First-principles data

We ran HSE06 on BiSc₂Se (Pmmn) and found that its theoretical VBM–CBM gap is 0.00 eV.
We ran r2SCAN on In₂Au₆Ge (C2/m) (on the lattice of Au6In2Ag) and found that its density of electronic states g(E) within roughly 0.2 eV on either side of the Fermi level is 0.356 states/eV per atom.
When Ag₄Cu₄Ni (I4/mmm) is calculated with PBEsol+DMFT, the maximum PM-phase persistent d-shell moment is 0.287 Bohr magnetons, the largest instantaneous d-shell magnetic moment is 0.978 Bohr magnetons and the m*/m_band is 1.424.
We ran r2SCAN+rVV10 on C₄H₁₂Br₄FeAs (F-43m) (at 1 GPa) and found that its direction-averaged hole mass mh (harmonic mean) is 0.957 m_0 and its maximum spin magnetic moment on a single atom is 3.844 Bohr magnetons.
When GaBN2 (P-6m2) (at 4 GPa) is calculated with GW (G0W0@r2SCAN), the theoretical lowest direct bandgap is 3.038 eV.
When Al₅InP₂Sb₄ (Cm) is calculated with PET-MAD-S 1.6 (machine-learned potential), the Hill shear modulus is 29.41 GPa, the Hill-averaged Young's modulus is 75.21 GPa, the νH is 0.279, the empirical-model Hv is 4.441 GPa, the longitudinal sound velocity vl (polycrystalline) is 4.847 km/s and the transverse acoustic velocity vT in polycrystalline form is 2.685 km/s.
When Cu₇Ir₃ (Cm) is calculated with vdW-DF-C09, the theoretical VBM–CBM gap is 0.00 eV.
We ran PBEsol on Ag4CuAuV2Te8 (I-4m2) (remark: doubtful) and found that its effective mass of electrons is 2.76 m_0.